We ran detailed balance with unit sticking on rev-vdW-DF2 on AlCp adsorbed on Al/Cu-terminated η2-CuAl(001) (axes b < c < a) (remark: this method missed its lab check on binding energies) and found that its log10 k_des (s⁻¹) at 200 °C is 2.5, its log10 k_des (s⁻¹) at 300 °C is 4.7 and its log10 k_des (s⁻¹) at 400 °C is 6.3.
We ran detailed balance with unit sticking on r2SCAN+rVV10//rev-vdW-DF2 on Co(EtCp)2 adsorbed on Co/Si-terminated CoSi2(110) (remark: the same calculation in rev-vdW-DF2 missed its lab check on binding energies) and found that its log10 k_des (s⁻¹) at 200 °C is 1.7, its log10 k_des (s⁻¹) at 300 °C is 4.7 and its log10 k_des (s⁻¹) at 400 °C is 6.8.
We ran detailed balance with unit sticking on optB88-vdW//rev-vdW-DF2 on Si/Ti-terminated Ti5Si3(0001) with adsorbed CH3CCH (remark: the same calculation in rev-vdW-DF2 missed its lab check on binding energies; the program warned about an electronic state) and found that its log10 k_des (s⁻¹) at 200 °C is -25.8, its log10 k_des (s⁻¹) at 300 °C is -18.1 and its log10 k_des (s⁻¹) at 400 °C is -12.8.
When surface-bound Al(CH3)2Cl on aluminum-terminated NiAl(100) is calculated with detailed balance with unit sticking on RPBE//rev-vdW-DF2 (remark: the same calculation in rev-vdW-DF2 missed its lab check on binding energies), the log10 k_des (s⁻¹) at 200 °C is 7.0, the log10 k_des (s⁻¹) at 300 °C is 8.8 and the log10 k_des (s⁻¹) at 400 °C is 10.1.
When cyclo[CH(SiI3)CHCHCHCH] adsorbed on Si-terminated HfSi(210) (axes b < c < a) is calculated with detailed balance with unit sticking on optB88-vdW//rev-vdW-DF2 (remark: the same calculation in rev-vdW-DF2 missed its lab check on binding energies), the log10 k_des (s⁻¹) at 200 °C is -9.2, the log10 k_des (s⁻¹) at 300 °C is -4.3 and the log10 k_des (s⁻¹) at 400 °C is -0.9.
We ran detailed balance with unit sticking on optB88-vdW//rev-vdW-DF2 on CH2CHCCH_ads on iridium (100) (remark: the same calculation in rev-vdW-DF2 missed its lab check on binding energies) and found that its log10 k_des (s⁻¹) at 200 °C is -25.7, its log10 k_des (s⁻¹) at 300 °C is -17.8 and its log10 k_des (s⁻¹) at 400 °C is -12.3.
We ran detailed balance with unit sticking on r2SCAN+rVV10//rev-vdW-DF2 on CF2CCHC(CF2)OH adsorbed on Al/Cu-terminated θ-CuAl2(101) (remark: the same calculation in rev-vdW-DF2 missed its lab check on binding energies) and found that its log10 k_des (s⁻¹) at 200 °C is -9.1, its log10 k_des (s⁻¹) at 300 °C is -4.1 and its log10 k_des (s⁻¹) at 400 °C is -0.7.
When SiH2Br2 on the Mo/Si-terminated (110) surface of tetragonal MoSi2 is calculated with detailed balance with unit sticking on r2SCAN+rVV10//rev-vdW-DF2 (remark: the same calculation in rev-vdW-DF2 missed its lab check on binding energies; some starts fell apart, so it may be short-lived), the log10 k_des (s⁻¹) at 200 °C is -5.0, the log10 k_des (s⁻¹) at 300 °C is -1.3 and the log10 k_des (s⁻¹) at 400 °C is 1.3.
We ran detailed balance with unit sticking on rev-vdW-DF2 on Sc(Me-amd)3 adsorbed on Al/Sc-terminated Al3Sc(111) (Me-amd: N,N'-dimethylacetamidinate) (remark: this method missed its lab check on binding energies) and found that its log10 k_des (s⁻¹) at 200 °C is -4.5, its log10 k_des (s⁻¹) at 300 °C is 0.2 and its log10 k_des (s⁻¹) at 400 °C is 3.4.
We ran detailed balance with unit sticking on r2SCAN+rVV10//rev-vdW-DF2 on cyclo[C(CH2)CHCHCHCH] on the Si-terminated (021) surface of ZrSi2 (c < a < b setting) (remark: the same calculation in rev-vdW-DF2 missed its lab check on binding energies) and found that its log10 k_des (s⁻¹) at 200 °C is -9.4, its log10 k_des (s⁻¹) at 300 °C is -4.6 and its log10 k_des (s⁻¹) at 400 °C is -1.3.
When Cl atom adsorbed on the Al/Ru-terminated (110) surface of RuAl is calculated with detailed balance with unit sticking on r2SCAN+rVV10//rev-vdW-DF2 (remark: the same calculation in rev-vdW-DF2 missed its lab check on binding energies; the slab's lower magnetic state isn't used), the log10 k_des (s⁻¹) at 200 °C is -25.8, the log10 k_des (s⁻¹) at 300 °C is -18.8 and the log10 k_des (s⁻¹) at 400 °C is -13.9.
We ran detailed balance with unit sticking on optB88-vdW//rev-vdW-DF2 on Mo(PhEt)2 adsorbed on Mo(111) (PhEt: ethylbenzene) (remark: the same calculation in rev-vdW-DF2 missed its lab check on binding energies; an adsorbate's ring lies on the surface, and has nearly left its metal; some starts fell apart, so it may be short-lived) and found that its log10 k_des (s⁻¹) at 200 °C is -10.7, its log10 k_des (s⁻¹) at 300 °C is -5.7 and its log10 k_des (s⁻¹) at 400 °C is -2.2.
When surface-bound Al(N(CH3)2)2F on Ni2Al3(10-11) with aluminum termination is calculated with detailed balance with unit sticking on r2SCAN+rVV10//rev-vdW-DF2 (remark: the same calculation in rev-vdW-DF2 missed its lab check on binding energies), the log10 k_des (s⁻¹) at 200 °C is -17.2, the log10 k_des (s⁻¹) at 300 °C is -10.7 and the log10 k_des (s⁻¹) at 400 °C is -6.2.
When CH3NCH2 adsorbed on Pt(111) is calculated with detailed balance with unit sticking on r2SCAN+rVV10//rev-vdW-DF2 (remark: the same calculation in rev-vdW-DF2 missed its lab check on binding energies), the log10 k_des (s⁻¹) at 200 °C is -2.1, the log10 k_des (s⁻¹) at 300 °C is 1.5 and the log10 k_des (s⁻¹) at 400 °C is 3.9.
We ran detailed balance with unit sticking on rev-vdW-DF2 on CH3C(CH2)NCH2/NiSi(010) (Ni/Si-terminated, axis convention b < a < c) (remark: this method missed its lab check on binding energies) and found that its log10 k_des (s⁻¹) at 200 °C is -16.9, its log10 k_des (s⁻¹) at 300 °C is -10.6 and its log10 k_des (s⁻¹) at 400 °C is -6.2.
When CH3Br_ads on tungsten (110) is calculated with detailed balance with unit sticking on optB88-vdW//rev-vdW-DF2 (remark: the same calculation in rev-vdW-DF2 missed its lab check on binding energies), the log10 k_des (s⁻¹) at 200 °C is 6.9, the log10 k_des (s⁻¹) at 300 °C is 8.2 and the log10 k_des (s⁻¹) at 400 °C is 9.2.
When cyclo[CH2CH2CH2CH2CH2CH2] on the Si-terminated (021) surface of C49-TiSi2 (a < c < b setting) is calculated with detailed balance with unit sticking on rev-vdW-DF2 (remark: this method missed its lab check on binding energies), the log10 k_des (s⁻¹) at 200 °C is 11.4, the log10 k_des (s⁻¹) at 300 °C is 12.0 and the log10 k_des (s⁻¹) at 400 °C is 12.3.
When Al(Me-amd)(CH3)2 on the Rh(111) slab (Me-amd: N,N'-dimethylacetamidinate) is calculated with detailed balance with unit sticking on rev-vdW-DF2 (remark: this method missed its lab check on binding energies; some starts fell apart, so it may be short-lived), the log10 k_des (s⁻¹) at 300 °C is -0.3 and the log10 k_des (s⁻¹) at 400 °C is 2.8.
When Co(acac)3* on the Co(0001) surface (acac: acetylacetonate) is calculated with detailed balance with unit sticking on optB88-vdW//rev-vdW-DF2 (remark: the same calculation in rev-vdW-DF2 missed its lab check on binding energies), the log10 k_des (s⁻¹) at 200 °C is -6.7, the log10 k_des (s⁻¹) at 300 °C is -1.8 and the log10 k_des (s⁻¹) at 400 °C is 1.6.
We ran detailed balance with unit sticking on r2SCAN+rVV10//rev-vdW-DF2 on Co(C5H7O2)2 adsorbed on Al/Co-terminated CoAl(110) (acac: acetylacetonate) (remark: the same calculation in rev-vdW-DF2 missed its lab check on binding energies; the energy of spin polarization is rev-vdW-DF2's; the program warned about an electronic state; may be bound too weakly, as this method favours another spin; the slab's lower magnetic state isn't used) and found that its log10 k_des (s⁻¹) at 200 °C is -13.4, its log10 k_des (s⁻¹) at 300 °C is -7.1 and its log10 k_des (s⁻¹) at 400 °C is -2.6.
When surface-bound CH3NCH2 on silicon-terminated Mo5Si3(110) is calculated with detailed balance with unit sticking on rev-vdW-DF2 (remark: this method missed its lab check on binding energies), the log10 k_des (s⁻¹) at 200 °C is -5.1, the log10 k_des (s⁻¹) at 300 °C is -1.0 and the log10 k_des (s⁻¹) at 400 °C is 1.9.
When Ni(CH2CHCH2)2 on Ni-terminated delta-Ni2Si(100) (axes b < a < c) is calculated with detailed balance with unit sticking on rev-vdW-DF2 (remark: this method missed its lab check on binding energies), the log10 k_des (s⁻¹) at 200 °C is -14.1, the log10 k_des (s⁻¹) at 300 °C is -8.5 and the log10 k_des (s⁻¹) at 400 °C is -4.6.
We ran detailed balance with unit sticking on r2SCAN+rVV10//rev-vdW-DF2 on Hf/N-terminated HfN(100) with adsorbed HfF4 (remark: the same calculation in rev-vdW-DF2 missed its lab check on binding energies) and found that its log10 k_des (s⁻¹) at 200 °C is -24.5, its log10 k_des (s⁻¹) at 300 °C is -17.3 and its log10 k_des (s⁻¹) at 400 °C is -12.2.